First-principles data

* Pb₃Ni₂Se₅ (Cmmm, orthorhombic): PBEsol+DMFT largest long-lived d-shell local moment in the paramagnetic state 1.000 Bohr magnetons, maximum instantaneous local moment of a d shell 1.189 Bohr magnetons